DFT results

Task: estimate the DFT (PBE) result for Mg₂Mn₆Pt₄Si [Fd3̄m].
Answer: ΔEf -0.14 eV/atom

Task: estimate the r2SCAN meta-GGA result for In₂GeSiO₇ [Cm] (remark: doubtful: it includes the strain energy of another functional's geometry).
Answer: ΔEf -2.19 eV/atom

Task: estimate the PBE+D3(BJ) result for GaTe [P6₃mc].
Answer: ΔEf -0.31 eV/atom
Experiment gives GaTe (C2/m) a formation enthalpy of -78.8 kJ/mol (298 K, calorimetry).

Task: estimate the LAK result for ordered CuSe₀.₂₅Te₀.₇₅ [P4mm] (remark: doubtful: it includes the strain energy of another functional's geometry).
Answer: ΔEf -0.03 eV/atom